Computed values

According to r2SCAN+U, Na3Li3CoCl8 (R-3m) has a splitting between the top valence band and the next same-spin band of 0.08 eV. At the r2SCAN+rVV10 level, RbNa2AcI6 (R3) shows a mean energy of the filled iodine 5p states measured from the valence band edge of -0.85 eV.